Formula & Symmetry & Theory & Result \\
\hline
iron antimonide (Fe₃Sb) & Fm3̄m & r2SCAN & volume-normalized absorption cross section of a small nanosphere in water (400–700 nm) 16 μm²/μm³; volume-normalized absorption cross section of a small nanosphere in water (700–1350 nm) 6.2 μm²/μm³ \\
palladium zinc arsenide (Pd₈ZnAs₂) & Cm & r2SCAN & minimum palladium–arsenic bond distance d_min 2.46 Å; minimum palladium–zinc bond distance d_min 2.53 Å \\
Ag₂VO₃F & P2₁/c & r2SCAN & energy above the convex hull 0.0 meV per atom; atomisation energy per atom 4.51 eV/atom; ρ_calc 6.09 g/cm3 \\
Mg-Zn-Ga compound Mg₁₀Zn₃Ga₃ & P6̄2m & r2SCAN & imaginary dielectric function ε2 (interband only) at 3 eV 6.8; imaginary dielectric function ε2 (interband only) at 5 eV 1.7 \\
anatase-type tantalum oxynitride & - & r2SCAN & mean Bader charge on tantalum atoms 2.84 e; mean Bader charge on oxygen atoms -1.28 e; mean Bader charge on nitrogen atoms -1.55 e \\
potassium bismuth copper chloride (KBiCuCl₆) & C2 & r2SCAN+rVV10 shifted to the HSE06 gap & calculated E_onset − Eg 0.18 eV; direct absorption onset at α = 10 μm⁻¹ 4.61 eV; direct-transition absorption coefficient α(589 nm) 0.00 per μm; ideal solar cell efficiency η (thickness L = 0.5 μm, direct absorption) 5.9 % \\
Mg-Pd-Pt compound Mg₂Pd₂Pt₃ & C2/m & r2SCAN & imaginary dielectric function ε2 (interband only) at 3 eV 12; imaginary dielectric function ε2 (interband only) at 5 eV 5.4 \\
Sc-Fe-In compound Sc₂FeIn₈ & P4/mmm & r2SCAN & electric field gradient Vzz at Sc -0.18 ×10²¹ V/m²; asymmetry parameter η of the Sc EFG tensor 0.00; magnitude of the Sc quadrupole coupling constant 0.949 MHz; highest pure quadrupole resonance frequency of scandium 0.203 MHz; electric field gradient Vzz at Fe 1.34 ×10²¹ V/m²; asymmetry parameter η of the Fe EFG tensor 0.00 \\
potassium lithium manganese bromide (K₂LiMnBr₅) & Cmc2₁ & r2SCAN+U+rVV10 & effective mass of electrons 5.70 m_e \\
C₁₁H₁₀BrN₃O & P1̄ & r2SCAN+rVV10 & m*_DOS (electrons) 8.4 m_e; conduction band effective density of states Nc at 300 K 6.1e+20 cm^-3; energy separation to the next conduction band 0.05 eV; effective hole mass 23 m_e; mh* (DOS) 13 m_e; 300 K effective density of valence-band states NV 1.2e+21 cm^-3 \\
calcium rhodium germanide (Ca₂Rh₃Ge) & R3̄m & r2SCAN & imaginary dielectric function ε2 (interband only) at 3 eV 8.1; imaginary dielectric function ε2 (interband only) at 5 eV 8.4 \\
Ba₃InSe₄Br & I4/mcm & r2SCAN+rVV10 & electric field gradient Vzz at In -3.75 ×10²¹ V/m²; asymmetry parameter η of the In EFG tensor 0.00; magnitude of the In quadrupole coupling constant 70.0 MHz; highest pure quadrupole resonance frequency of indium 11.7 MHz; electric field gradient Vzz at Se 16.8 ×10²¹ V/m²; asymmetry parameter η of the Se EFG tensor 0.09 \\
Bi(HSeO₃)(SeO₃) & Cmc2₁ & r2SCAN+rVV10 & magnitude of the H quadrupole coupling constant 0.283 MHz; highest pure quadrupole resonance frequency of hydrogen 0.221 MHz \\
lithium silver molybdenum chloride (LiAgMoCl₆) & P3̄1c & r2SCAN+U shifted to the HSE06 gap & n∞ 2.11; ε_inf 4.43; refractive index at 589 nm 2.26; birefringence Δn at long wavelengths 0.033; optical anisotropy Δn (589 nm) 0.081; direct absorption onset at α = 1 μm⁻¹ 1.36 eV \\
Ta-Al compound TaAl & Cmcm & r2SCAN & volume-normalized absorption cross section of a small nanosphere in water (400–700 nm) 12 μm²/μm³; volume-normalized absorption cross section of a small nanosphere in water (700–1350 nm) 5.0 μm²/μm³ \\
Mg-Ag-Al compound MgAg₄Al₂ & I4/mmm & r2SCAN & real permittivity ε′ at 633 nm -11; absorptive part ε2 of the complex permittivity for 633 nm light 25 \\
La₄AgGeN & Cmcm & r2SCAN & imaginary dielectric function ε2 (interband only) at 3 eV 10; imaginary dielectric function ε2 (interband only) at 5 eV 6.1 \\
Sc-Ir-Sn compound Sc₁₁Ir₄Sn₉ & Cmmm & r2SCAN & density of states at the Fermi level with spin-orbit coupling 0.46 per eV per atom \\
Ca₆As₂PS & P2₁/c & r2SCAN+rVV10 & DOS at EF 0.16 per eV per atom \\
Sr3Sn2N2 & P21/m & r2SCAN+rVV10 & reflectance (λ = 450 nm) 33 %; reflectance (λ = 550 nm) 32 %; reflectance (λ = 633 nm) 32 %; reflectance (λ = 650 nm) 31 % \\
C₁₄H₁₂S₆ & C2/c & r2SCAN+rVV10 & E_f 0.05 eV/atom \\
Zr-Fe-Co compound Zr₂FeCo & P4/mmm & r2SCAN & unscreened Drude ħω_p 4.93 eV; lowest bare plasma energy over all polarisations 4.74 eV; energy of the lowest plasmon mode 16.53 eV; solar absorptance of an opaque sample 46 %; T_vis of a 10 nm film 22 %; hyperbolic bandwidth 0.00 eV \\
Mg3CdO4 & Pmmm & r2SCAN & effective mass of electrons 0.32 m_e \\
cesium indium arsenide (Cs₆InAs₃) & P2₁/m & r2SCAN+rVV10 & bulk modulus 18 GPa \\